Simulation summary

We ran PET-MAD-S 1.6 (machine-learned potential) on the (100) surface of YCuBi2 (P4/nmm) (9.0 Å film) and found that its surface energy γ is 0.70 J m-2.

We ran r2SCAN on an orthorhombic Pd4Te(010) slab (Fdd2, No. 43) (13.2-Å-thick slab) and found that its density of states within about 0.2 eV of the Fermi energy is 0.626 states/eV per atom.

We ran r2SCAN+rVV10 on a bismuth substitutional on titanium in monoclinic MgLu2TiO6 (P2_1/c, No. 14) (on 1 of 4 sublattice sites) and found that its total spin moment ms of the cell is 1 μB and its largest local spin magnetic moment μ_spin is 0.175 μB.

When monoclinic SnGe5Si5C (Cm, No. 8) is calculated with r2SCAN, the formation energy is 0.28 eV/atom.

When an orthorhombic LaCrS3(001) slab (Pnma, No. 62) (13.0-Å-thick slab) is calculated with HSE06, the EA is 3.95 eV.

We ran DD-r2SCANH on monoclinic Ag2MnF6 (C2/m, No. 12) and found that its computed maximum bandgap in the neighbourhood of the Fermi energy is 3.132 eV, its computed HOMO-LUMO energy gap ΔEHL is 3.132 eV and its largest local spin magnetic moment μ_spin is 2.754 μB.

We ran r2SCAN+D3(BJ) on a neutral aluminum antisite on the lithium site (next to 8 Al, 2 Li and 2 Mg) in tetragonal Li3MgAl4 (P-4m2, No. 115) (calculated in a cell of 32 atoms) (remark: doubtful) and found that its density of states within about 0.4 eV of the Fermi energy is 0.336 states/eV per atom.

When an orthorhombic In2GaP2Sb(010) slab (Imm2, No. 44) (6.3-Å-thick slab) is calculated with PBEsol, the surface energy γ is 0.72 J m-2.

We ran vdW-DF3-opt2 on the (110) surface of Sc3Ru2Ni (P4/mmm) (9.0 Å film) and found that its work function is 4.24 eV.

We ran B3LYP on a neutral sulfur monovacancy in trigonal Cd2OS (P3m1, No. 156) (calculated in a cell of 36 atoms) and found that its computed maximum bandgap in the neighbourhood of the Fermi energy is 1.665 eV and its computed HOMO-LUMO energy gap ΔEHL is 1.665 eV.

When a silicon substitutional on phosphorus in orthorhombic FrGaP (Immm, No. 71) (dopant: Si, 16.7%) is calculated with r2SCAN, the density of states within about 0.4 eV of the Fermi energy is 0.260 states/eV per atom.

When an indium substitutional on magnesium in tetragonal Mg4YPt2 (P4_2/mnm, No. 136) (on 1 of 32 sublattice sites) is calculated with HSE06, the density of states within about 0.4 eV of the Fermi energy is 0.422 states/eV per atom.

We ran PBEsol on a neutral iron monovacancy (site 2 of 2) in hexagonal FeNi2 (P-62m, No. 189) (calculated in a cell of 27 atoms) and found that its density of states within about 0.4 eV of the Fermi energy is 1.014 states/eV per atom, its spin polarization around the Fermi energy is -42.33 %, its total spin moment ms of the cell is 32.27 μB and its largest local spin magnetic moment μ_spin is 2.900 μB.

We ran optB88-vdW on a tetragonal ZrMoN(101) slab (P4/nmm, No. 129) (11.8-Å-thick slab) (remark: doubtful: it includes the strain energy of another functional's geometry) and found that its surface energy γ is 3.36 J m-2.

When a monoclinic RuCo2Ni2(001) slab (C2/m, No. 12) (10.6-Å-thick slab) is calculated with r2SCAN, the total magnetic moment per atom is 1.28 μB per atom.

We ran PBEsol on a tetragonal ordered Ta0.2Nb0.8(001) slab (I4/m, No. 87) (4.9-Å-thick slab) and found that its surface energy γ is 2.53 J m-2.